Calculated properties

PbGaAlO4 (P4/nbm, no. 125) by HSE06 -> V/N 14.8 A^3/atom
YPSe4 (P-1, no. 2), at 1 GPa by HSE06+D3 -> calculated minimum vertical band gap 2.110 eV
BeCdGe2As4 (I-4) by LDA -> calculated energy gap 0.26 eV
Fe5Li (P4/mmm, no. 123) by PBEsol (remark: doubtful) -> single-crystal elastic constant C13 67.07 GPa, single-crystal elastic constant C33 180.5 GPa, single-crystal elastic constant C44 55.34 GPa, largest on-site spin moment 2.344 Bohr magnetons, Poisson's ratio ν_H in the Hill approximation 0.365, polycrystalline longitudinal sound velocity 4.942 km/s
K2CdSnBr6 (R3) by PET-MAD-S 1.6 (machine-learned potential) -> V/N 34.6 A^3/atom
NaAlAsH (P63mc, no. 186), +2% uniaxial strain along [11-20], other dimensions held by PBEsol -> frequency of the lowest Γ-point optical mode (negative values denote imaginary frequencies) 55.79 cm^-1, mean high-frequency relative permittivity 6.720, static refractive index n(0) averaged over directions 2.592
La2PtGe3 (Imm2, no. 44) by HSE06 -> calculated energy gap 0.00 eV
KLiF2 (C2/m, no. 12) by r²SCAN -> V/N 14.2 A^3/atom
Y3RhAl3Ge2 (P-62m, no. 189) by AM05 -> density of states within about 0.2 eV of the Fermi energy 0.285 states/eV per atom
Li2AgSO4F (P-42m, no. 111) by PBEsol (remark: doubtful: the cell and its end members may not have kept one structure) -> E_mix (ref. Ag3SO4F and Li3SO4F, both P-43m) 39.55 meV/atom
CdZn4O5 (R3m, no. 160) by r²SCAN (remark: without LO-TO splitting) -> highest phonon wavenumber at q = 0 (without LO–TO splitting) 586 cm^-1
SnPb3SeTe3 (R3m, no. 160) by PET-OMAD-S (machine-learned potential) -> frequency of the lowest Γ-point optical mode (negative values denote imaginary frequencies) 38.11 cm^-1
LaHO2 (P21/m, no. 11) by HSE06 -> calculated energy gap 5.45 eV
Fe6Ga3AlV2 (Immm, no. 71) by PBEsol -> V–neighbour distance averaged over the 8 closest atoms 2.444 Å
Ti2MoC (C2/m) by PBEsol -> bulk modulus B_0 199 GPa
Hf2CuNi (Amm2, no. 38), on the lattice of Hf2PtNi by r2SCAN+rVV10 -> density of states within about 0.2 eV of the Fermi energy 0.926 states/eV per atom, ⟨v_F⟩ 2.423 10⁵ m/s
BiSbS3 (P21/m, no. 11) by HSE06 -> calculated density 5.317 g/cm^3, average nearest-neighbor distance ⟨d_NN⟩ 2.559 Å, a-axis lattice constant 6.139 Å, lattice constant b 3.927 Å, c-axis lattice parameter 11.21 Å, lattice angle β of the conventional cell 99.36 °
RuPd3 (Pm-3m, no. 221) by HSE06 (remark: without LO-TO splitting) -> highest phonon wavenumber at q = 0 (without LO–TO splitting) 226 cm^-1
ScPdAg (Cmcm, no. 63), +4.5% shear strain between [010] and [100] by r2SCAN+SOC -> density of states within about 0.2 eV of the Fermi energy 0.456 states/eV per atom
Ir2GeSb (Pmc21, no. 26) by r²SCAN -> calculated density 13.79 g/cm^3, average nearest-neighbor distance ⟨d_NN⟩ 2.478 Å, a-axis lattice constant 3.792 Å, lattice constant b 6.471 Å, c-axis lattice parameter 5.683 Å, mean bond length between the Ir site and its 10 nearest neighbours 2.809 Å
In3AlPAs3 (P3m1, no. 156) by PBEsol -> frequency of the lowest Γ-point optical mode (negative values denote imaginary frequencies) 35.23 cm^-1, average κ_L at 300 K 13.20 W/m·K, κ_L (⊥ c, 300 K) 14.42 W/m·K, lattice contribution to the c-axis thermal conductivity at 300 K 10.76 W/m·K, average κ_L at 300 K (isotopically pure) 13.22 W/m·K
BaCaN4 (C2, no. 5), -1% biaxial strain in the (001) plane by PBEsol -> density of states within about 0.2 eV of the Fermi energy 0.454 states/eV per atom, strain energy E_s 0.842 meV/atom, ⟨σ_∥⟩ (tension positive) -0.868 GPa
Pt6SnSb (Fm-3m, no. 225) by PET-OMat-S (machine-learned potential) -> E_f -0.25 eV atom⁻¹
MgZn2In2Se6 (P1, no. 1) by PBEsol -> bulk modulus B_0 38 GPa